Calculated properties

At the MACE-MPA-0 (machine-learned potential) level, Ta5Cr [P-3m1] shows a lowest zone-center optical phonon frequency (negative if imaginary) of 88.37 cm-1.
According to PBEsol, Ni4Cd3Al [I4/mmm] has a lowest zone-center optical phonon frequency (negative if imaginary) of 95.35 cm-1.
According to rev-vdW-DF2, Ba2TlPCl2 [P-6m2] (under uniaxial strain of -1.5% in the [1-100] direction) has a lowest zone-center optical phonon frequency (negative if imaginary) of 24.09 cm-1.
At the rVV10 level, bromoform (CHBr3) [P6_3] shows a lowest zone-center optical phonon frequency (negative if imaginary) of 36.20 cm-1.
At the PET-OMat-S (machine-learned potential) level, HgIrLi2 [I4/mmm] shows a lowest zone-center optical phonon frequency (negative if imaginary) of 82.90 cm-1.
According to r2SCAN+D3(BJ), C3H5NTe2 [P-1] has a lowest zone-center optical phonon frequency (negative if imaginary) of 28.57 cm-1.
At the PET-OMat-S (machine-learned potential) level, CoCuAl [F-43m] shows a lowest zone-center optical phonon frequency (negative if imaginary) of 209.3 cm-1.
At the PET-MAD-S 1.6 (machine-learned potential) level, Pb2ZnHgTe4 [Cmmm] shows a lowest zone-center optical phonon frequency (negative if imaginary) of -86.33 cm-1.
At the PET-OMat-S (machine-learned potential) level, Sc4CoGa3 [Pmm2] shows a lowest zone-center optical phonon frequency (negative if imaginary) of 48.43 cm-1.
According to rVV10, C8H4Cl2N2 [C2/c] (pressure: 8 GPa) has a lowest zone-center optical phonon frequency (negative if imaginary) of 70.91 cm-1.
At the HSEsol level, NbMoC2 [P-6m2] shows a lowest zone-center optical phonon frequency (negative if imaginary) of 187.4 cm-1.
At the r2SCAN+D3(BJ) level, C10H8I2N2Pt [C2/c] shows a lowest zone-center optical phonon frequency (negative if imaginary) of 14.23 cm-1.
According to SevenNet-l3i5 (machine-learned potential), Al3Ga2N5 [I-4m2] has a lowest zone-center optical phonon frequency (negative if imaginary) of 149.9 cm-1.
At the rVV10 level, C14H22Cl2Cu2N4O2 [P-1] (at 2 GPa) shows a lowest zone-center optical phonon frequency (negative if imaginary) of 38.06 cm-1.
At the PBEsol level, Ag2AuGa4 [C2/m] shows a lowest zone-center optical phonon frequency (negative if imaginary) of 44.56 cm-1.
According to r²SCAN, Ba2PtNiSb2 [P-6m2] has a lowest zone-center optical phonon frequency (negative if imaginary) of 37.80 cm-1.